According to PBE+D3(BJ), a sheet of NbWS₄ (space group Pm) (1L) has a cleavage energy of 0.58 J/m2.